When Al-site Pd in L21 AlCo2Ta (1 out of 8) is calculated with r²SCAN, the density of states within about 0.4 eV of the Fermi energy is 0.398 states/eV per atom, the spin polarisation near the Fermi level is 42.37 %, the total spin moment ms of the cell is 13.14 μ_B and the largest atomic spin magnetic moment is 1.081 μ_B.
When Ge-site Ga in Ti4Co7Ge6 (titanium cobalt germanide) (No. 229) (1 out of 12) is calculated with HISS, the density of states within about 0.4 eV of the Fermi energy is 0.550 states/eV per atom.
We ran r²SCAN on a neutral C interstitial defect in intermetallic Mo2CrIr5 (No. 38) (calculated in a cell of 32 atoms) and found that its density of states within about 0.4 eV of the Fermi energy is 0.638 states/eV per atom.
We ran HSE on a neutral Nb vacancy (site 1 of 3) in intermetallic Nb7Rh (No. 166) (calculated in a cell of 32 atoms) and found that its density of states within about 0.4 eV of the Fermi energy is 0.769 states/eV per atom.
We ran DFT-LDA on intermetallic PdAuIn2 (No. 123) (remark: doubtful) and found that its density of states within about 0.4 eV of the Fermi energy is 0.278 states/eV per atom.
When Ti substituting for Hf (site 1 of 2) in Hf2TaNb3N6 (P3m1) (1 in 8) is calculated with GGA-PBEsol, the density of states within about 0.4 eV of the Fermi energy is 0.280 states/eV per atom.
When Si-site Ge in Nb3Si2 (niobium silicide) (No. 127) (1 out of 12) is calculated with GGA-PBEsol, the density of states within about 0.4 eV of the Fermi energy is 0.593 states/eV per atom.
When W-site Mo in ε-CW2 (1 out of 18) is calculated with WC, the density of states within about 0.4 eV of the Fermi energy is 0.560 states/eV per atom.
When Ti-site Mg (site 2 of 3) in intermetallic Ti4Mo3Al9 (No. 123) (1 out of 8) is calculated with r2SCAN-L, the density of states within about 0.4 eV of the Fermi energy is 0.634 states/eV per atom.
We ran HSE on CaCu3S3 (calcium copper sulfide) (No. 148) and found that its density of states within about 0.4 eV of the Fermi energy is 0.462 states/eV per atom.
We ran HISS on intermetallic PtPd4Cu3 (No. 51) and found that its density of states within about 0.4 eV of the Fermi energy is 0.387 states/eV per atom.
When Ga-site Ge in intermetallic FeCo2Ga (No. 225) (1 out of 8) is calculated with r²SCAN, the density of states within about 0.4 eV of the Fermi energy is 0.397 states/eV per atom, the spin polarisation near the Fermi level is -8.22 %, the total spin moment ms of the cell is 41.62 μ_B and the largest atomic spin magnetic moment is 2.980 μ_B.
We ran GGA-PBEsol on a neutral O interstitial defect in Hf4Zr3N7 (hafnium zirconium nitride) (No. 12) (calculated in a cell of 42 atoms) and found that its density of states within about 0.4 eV of the Fermi energy is 0.292 states/eV per atom.
We ran r²SCAN on Cd substituting for Ti in MgTi2O4 (I41/amd) (1 in 8) and found that its density of states within about 0.4 eV of the Fermi energy is 0.264 states/eV per atom, its spin polarisation near the Fermi level is 78.08 %, its total spin moment ms of the cell is 5.999 μ_B and its largest atomic spin magnetic moment is 0.827 μ_B.
We ran r2SCAN+rVV10 on intermetallic ScZr9In2 (No. 123) and found that its density of states within about 0.4 eV of the Fermi energy is 1.035 states/eV per atom.
When double perovskite CoMoO6Sr2 (No. 87) is calculated with MS-PBEl, the density of states within about 0.4 eV of the Fermi energy is 0.118 states/eV per atom, the spin polarisation near the Fermi level is 78.09 % and the largest atomic spin magnetic moment is 0.958 μ_B.